With r²SCAN, we obtain for the cubic W3Ge (111) surface (No. 223) a surface energy of 2.67 J/m². With r2SCAN+rVV10, we obtain for the (20-1) surface of Ga3SeS2 (C2/m) a surface energy of 0.13 J/m². With r²SCAN, we obtain for the tetragonal Zn2AuAlTe4 (101) surface (No. 121) a surface energy of 0.30 J/m². With r²SCAN, we obtain for the tetragonal Fe2NiBe2Ga (102) surface (No. 123) a surface energy of 2.03 J/m². Calculations on the trigonal Sr4HgMn2O9 (10-10) surface (No. 150) with r2SCAN+U yield a surface energy of 1.12 J/m². Calculations on the hexagonal WMoSe2S2 (10-13) surface (No. 187) with r2SCAN+rVV10 (remark: may be polar) yield a surface energy of 1.22 J/m². With r²SCAN, we obtain for the monoclinic Sn4SbPTe4 (101) surface (No. 12) a surface energy of 0.18 J/m². Calculations on the orthorhombic Nd4Zn12PbSnGe4 (131) surface (No. 25) with r²SCAN yield a surface energy of 0.84 J/m². Calculations on the trigonal LiPd2Be15 (0001) surface (No. 156) with r²SCAN yield a surface energy of 2.11 J/m². Calculations on the (310) facet of tetragonal lead molybdate (PbMoO4) (No. 141) with r²SCAN yield a surface energy of 0.29 J/m². Calculations on the (10-10) surface of Sc4Zr2Tc3Al3 (P-3m1) with r²SCAN yield a surface energy of 1.96 J/m². Calculations on the (102) surface of Al2BiSb (I-42d) with r2SCAN+rVV10 yield a surface energy of 0.67 J/m². With r²SCAN, we obtain for the hexagonal Tc3Ge (10-10) surface (No. 194) a surface energy of 1.50 J/m². With r²SCAN, we obtain for the orthorhombic Hf4NiPt3 (111) surface (No. 25) (without spin polarization) a surface energy of 1.74 J/m². With r²SCAN, we obtain for the (11-20) surface of CdZn3B6O13 (R3m) (remark: may be polar) a surface energy of 1.52 J/m². Calculations on the tetragonal Zr2N (301) surface (No. 136) with r²SCAN yield a surface energy of 2.21 J/m².